PET-OMat-S (machine-learned potential) run on La₄PdPS₂ [P2/m] finished: formation energy per atom = -1.6 eV atom⁻¹
MACE-MPA-0 (machine-learned potential) run on La₆In₃PSe₂ [C2/m] finished: lowest Γ-point phonon frequency excluding acoustic modes (imaginary reported as negative) = 37.38 cm-1
r²SCAN run on LaAuCu2 [Cmcm] finished: formation energy per atom = -0.4 eV atom⁻¹
HSE12 run on YRh₂B₂C [I4/mmm], pressure: 20 GPa finished: calculated band gap = 0.0 eV
DFT-LDA run on CaCoNiSi₂ [I4̄m2] (remark: without LO-TO splitting) finished: maximum zone-center phonon frequency (no LO-TO splitting) = 388 cm-1
r²SCAN run on UNi₆Ge₆ [P6/mmm] finished: cell volume per atom = 14 Å³/atom
SevenNet-l3i5 (machine-learned potential) run on La2SbO2 [I4/mmm] finished: cell volume per atom = 23 Å³/atom
vdW-DF-C09 run on RuPt [P4/mmm] finished: DOS near EF (about ±0.2 eV) = 1.363 states/eV per atom, average vF = 4.771 10⁵ m/s